Calculated properties

a-Al₂O₃ with an areal fluorine density of 7.2×10¹⁴ cm⁻², ligand transfer F* + B(CH3)3 → CH3* + BF(CH3)2, which hands CH3 to a top Al atom (originally bonded to 2 O and 2 F), 1.11 nm² cell / r²SCAN+rVV10 (remark: this method missed its lab check on barriers; a more strongly bound state lies off this path; one patch of a glass that a learned potential made; the surface is metastable, as it has a lower form) / effective barrier including desorption, defined as the largest rise from any state to a later state 0.75 eV